DFT results

formula	space group	system	functional	remark	result
monoclinic HfO₂	P2₁/c	S_O defect, O site in a shell of 3 Hf, mean radius 2.08 Å, charge states 0 and -1 with net moments of 0 μB and 1 μB respectively	DD-r²SCAN	such values missed their lab check	vertical photoionisation energy for electron release from charge state -1 1.46 eV
beta-Si₃N₄	P6₃/m	Siᵢ defect, total magnetization (μB): 1 for q = -3, 0 for q = -4, metastable minimum for q = -4	HISS	an unsure charge correction; such values missed their lab check	vertical photoionisation energy for electron release from charge state -4 1.04 eV; vertical emission energy for radiative capture of a hole by the defect in charge state -4 5.59 eV
monoclinic Ga₂O₃	-	Nᵢ defect, total magnetization (μB): 1 for q = 0, 0 for q = -1, metastable minimum for q = -1	HSE06	such energies were too low in their lab check	vertical photoionisation energy for electron release from charge state -1 1.80 eV